{"formula": "pseudocubic Si3P4", "sg": "P-43m", "xc": "PET-OMat-S (machine-learned potential)", "E_f [eV atom⁻¹]": -0.12}
{"formula": "Pd4Mo4VTi3", "sg": "I4mm", "xc": "DFT-r2SCAN", "a-axis lattice constant [Å]": 4.457, "unit cell dimension c [Å]": 18.42, "density ρ [g/cm3]": 9.115, "average nearest-neighbor distance [Å]": 2.621}
{"formula": "Ga4CoSc5", "sg": "P4/mmm", "xc": "SCAN", "electronic density of states near the Fermi level (within about 0.2 eV) [states/eV per atom]": 0.376, "spin polarization near the Fermi level [%]": 17.84, "maximum spin magnetic moment on a single atom [μB]": 1.413}
{"formula": "PdCoTi6", "sg": "I4/mmm", "xc": "DFT-HSE06", "minimum optical phonon frequency ω_min at the Γ point (imaginary modes negative) [1/cm]": 125.7}
{"formula": "Zr4GaSi", "sg": "I422", "xc": "PET-OMAD-S (machine-learned potential)", "E_f [eV atom⁻¹]": -0.68}
{"formula": "PdCo4Pt", "sg": "P3m1", "xc": "DFT (LDA)", "net magnetic moment μ [μB/atom]": 1.24}
{"formula": "CoTaSe5", "sg": "Cmcm", "xc": "optB88-vdW", "electronic density of states near the Fermi level (within about 0.4 eV) [states/eV per atom]": 0.655}
{"formula": "Sn3InPd2Ca2", "sg": "Cm", "xc": "PET-OMat-S (machine-learned potential)", "E_f [eV atom⁻¹]": -0.67}
{"formula": "Y4AuAsSe2", "sg": "P2/m", "xc": "BEEF-vdW", "electronic density of states near the Fermi level (within about 0.4 eV) [states/eV per atom]": 0.562}
{"formula": "Co2N", "sg": "Pbcn", "xc": "DFT-PBEsol", "computed band gap Eg [eV]": 0.00}
{"formula": "Al3Cd4AgBa2", "sg": "P-4m2", "case": "at the lattice parameters of Ba2AgIn4Al3", "xc": "BEEF-vdW", "computed band gap Eg [eV]": 0.00}
{"formula": "ZrVN2", "sg": "P3m1", "xc": "PET-OMat-S (machine-learned potential)", "minimum optical phonon frequency ω_min at the Γ point (imaginary modes negative) [1/cm]": 91.08}